Calculations on TiBiSbO6 (P312, trigonal) with HSE06 yield a theoretical electronic band gap of 3.1 eV.

Calculations on Hg11Ca9O20(1-10) surface (P-1, triclinic) with r2SCAN (remark: may be polar) yield a surface energy per unit area of 0.7 J m⁻².

With HSE06, we obtain for PbCa2O4 (Pbam, orthorhombic) a theoretical smallest direct gap of 3.06 eV.

With Boltzmann equation in PET-MAD, on a structure that the potential relaxed and DFT didn't, we obtain for CaMg2Bi2 (P-3m1) (temperature: 300, grain: 50) a mean LTC in 50 nm grains at 300 K from Boltzmann transport calculations using a machine-learned force field of 1.88 W/mK.

Calculations on MgP4 (P4_12_12, tetragonal) with r2SCAN+rVV10 yield a net spin moment of 0.0 Bohr magnetons per atom.

Calculations on Fe3Ta2HfSb3 (Imm2, orthorhombic) (double counting: fixed, bands: r2scan, kelvin: 600, wavelength: 5000) with r2SCAN+DMFT at 600 K with no U on the anions and a fixed double counting, paramagnetic, from the conductivity under 0.5 eV yield a DMFT plasma frequency from the optical conductivity below 0.5 eV of 2.41 eV.

Calculations on CuBa2O3 (Immm, orthorhombic) with HSE06 yield a phonon mean-free-path at a normalised accumulated thermal conductivity of 0.5 at 300 K (Peierls–Boltzmann equation, HSE06) of 22.6 nm and a four-phonon scattering fraction for heat-carrying phonons at 300 K (BTE, HSE06) of 5.7 %.

Calculations on KBa2SnBiH2(CN2) (P3m1, trigonal) with r2SCAN+rVV10 yield a formation energy of -0.6 eV per atom.

Calculations on TiNiCu2O4 (Pbcm, orthorhombic) with r2SCAN+U yield a ρ_calc of 5.52 g/cm^3 and an energy above the lowest-energy combination of other phases of 5 meV/atom. Experiment gives TiNiCu2O4 (CuFeO2 type, R-3m) a density of 5.48 g/cm³ (X-ray density).

Calculations on BiAsO3 (Pnn2) with r2SCAN+D4 yield a ρ_calc of 7.05 g/cm^3 and an energy above the lowest-energy combination of other phases of 28 meV/atom.

Calculations on the (100) surface of MgGe3P2 (I-4m2) with r2SCAN yield a surface energy per unit area of 0.9 J m⁻².

Calculations on ZnHg3Mg4Li8P8 (P-4m2, tetragonal) with r2SCAN yield a net spin moment of 0.0 Bohr magnetons per atom.

Calculations on δ′-LiAl3 (Pm-3m) with r2SCAN yield a shear modulus G of 50 GPa and a Young's modulus (Y) of 120 GPa.

With r2SCAN, we obtain for CdKP3(110) surface (P2_12_12_1, orthorhombic) (remark: perhaps lowered by a distortion) a surface energy per unit area of 0.4 J m⁻².

With r2SCAN+rVV10, we obtain for FeRhO4H2 (R3m, rhombohedral) a bulk modulus K of 127 GPa.

With r2SCAN, we obtain for Ac3SbO3 (Pnma) a bulk modulus K of 78 GPa.